WC predicts that tetragonal LaMn2GeSi (I4mm, tetragonal) has a mean density of states in a window of roughly ±0.2 eV centred on EF of 0.620 states/eV per atom, a spin polarization around the Fermi energy of -7.92 %, a largest single-site spin moment (m_max) of 1.835 Bohr magnetons, an E_MAE (easy axis > 0) of 0.356 meV atom⁻¹, a MAE per unit volume (positive for easy-axis anisotropy) of 3.363 MJ/m³ and a mL (most magnetic element) of 0.044 Bohr magnetons. r2SCAN+D3(BJ) gives monoclinic C4H10N12O8 (C2/c, monoclinic) (at 1.5 GPa) (remark: doubtful: the k-points may have missed a band edge, or a crossing of bands) a reciprocal of the direction-averaged inverse hole effective mass of 2.178 m_e. hybrid DFT (HSE06) predicts that triclinic In4SiGeS10 (P1, triclinic) has a theoretical smallest direct gap of 2.790 eV and a reciprocal of the direction-averaged inverse hole effective mass of 0.911 m_e. DFT (LDA) gives monoclinic HfSnS3Se (Cm, monoclinic) a mean density of states in a window of roughly ±0.2 eV centred on EF of 0.182 states/eV per atom. PET-OMat-S (machine-learned potential) predicts that Sr2CaMgCu4As4 (C2/m) has an E_f of -0.67 eV/atom. TM gives Pd2GeS6 (C2/m) an effective mass of electrons of 0.76 m_e. AK13 predicts that monoclinic C6H6N2O4Se (Cc, monoclinic) (remark: doubtful) has a reciprocal of the direction-averaged inverse hole effective mass of 4.978 m_e. DFT (PBEsol) gives Mo4Ru5Al (P4/mmm) a V/N of 14.1 Å3/atom. DFT (r2SCAN) predicts that rhombohedral CaBi2NbO6 (R3, rhombohedral) has a ρ of 7.452 g cm⁻³, a mean nearest-neighbour (NN) spacing of 2.121 angstrom, a lattice constant a of 6.023 angstrom, a lattice constant c of 13.77 angstrom and an average Nb-site bond length (6 nearest neighbors) of 2.053 angstrom. DFT (r2SCAN) gives orthorhombic Cs2Li2RhO4 (Immm, orthorhombic) (+2% biaxial strain in the (001) plane) a lattice constant a of 3.585 angstrom, a unit-cell parameter b of 6.364 angstrom, a lattice constant c of 13.16 angstrom, a ρ of 4.940 g cm⁻³, a mean nearest-neighbour (NN) spacing of 2.181 angstrom and a minimum first-shell distance around Cs of 3.136 angstrom. DFT (PBEsol) gives monoclinic Mg2Cd2Zn3S7 (Cm, monoclinic) an E_f of -0.92 eV/atom. PET-OMat-S (machine-learned potential) gives rhombohedral BiTiO3 (R-3c, rhombohedral) a min. optical phonon freq. at Γ (imag. as negative) of 34.59 cm-1. HSE06+D3 gives orthorhombic SeO2Cl2 (Fdd2, orthorhombic) (at 4 GPa) a V/N of 19.2 Å3/atom. MACE-MPA-0 (machine-learned potential) predicts that Cd3Be2SSe4 (R3m) has a V/N of 23.8 Å3/atom. hybrid DFT (HSE06) gives triclinic Cu2Ga2STe3 (P1, triclinic) a theoretical band-gap energy of 1.47 eV. DFT (r2SCAN) gives rhombohedral LiTiPb2O6 (R3, rhombohedral) (-1.5% uniaxial strain along [1-100]) a V/N of 12.6 Å3/atom.